DFT results

r2SCAN meta-GGA predicts that KCr5Te4Se4 (C2/m) has a maximum local magnetic moment of 3.06 μ_B, a magnetization of 0.00 T and an energetic preference for ferromagnetism over the lowest-lying alternative ordering of -6.1 meV per magnetic atom.
r2SCAN meta-GGA predicts that Sr₅SnBr₆ (C2/m, No. 12) has an electronic contribution to the dielectric constant from r2SCAN of 4.19.
r²SCAN+rVV10 gives Mg₅N₂TeCl₂ (I4/mmm, No. 139) a bulk modulus K of 42 GPa.
DFT (PBE) predicts that Mg₂Ag (Pnma, No. 62) has a formation enthalpy of -0.18 eV per atom.
r²SCAN+U gives manganese(II) oxide (MnO) (P6̄m2, No. 187) a maximum local magnetic moment of 4.24 μ_B, a magnetization of 0.00 T and an energetic preference for ferromagnetism over the lowest-lying alternative ordering of -109 meV per magnetic atom. Experimentally, MnO (rock-salt, Fm-3m) has an ordered moment of 4.7 μB (for Mn).
r2SCAN meta-GGA gives MgBeAl₂ (Cmcm, No. 63) a net magnetization of 0.00 μB per atom.
r2SCAN meta-GGA gives Sm2Y2BiSb (I4mm) (remark: 4f moments left out) a maximum local magnetic moment of 0.47 μ_B, a magnetization of 0.18 T, an absolute value of the spin polarization at E_F of 9 % and an energetic preference for ferromagnetism over the lowest-lying alternative ordering of 5 meV per magnetic atom.
r²SCAN+U predicts that CrWO3F3 (P1) has a shear elastic modulus of 52.4 GPa and an elastic modulus of 102 GPa.
r²SCAN+U gives KYCo₂O₅ (P4̄2₁m, No. 113) a formation enthalpy of -2.05 eV per atom.
r2SCAN meta-GGA gives Ba₂Zn₁₅Al₂ (R3̄m, No. 166) a ρ of 6.53 g/cm^3, an energy relative to the most stable decomposition products of 60 meV atom⁻¹, an E_coh per atom of 1.93 eV per atom and a N(E_F) of 0.19 per eV per atom.
DFT (PBEsol) predicts that alpha-GeTe (R3m) has a calculated smallest direct band-gap energy E_g,dir of 0.53 eV.
r²SCAN+U gives Mg₃NiO₄ (P4/mmm, No. 123) a ρ of 4.38 g/cm^3 and an energy relative to the most stable decomposition products of 6 meV atom⁻¹.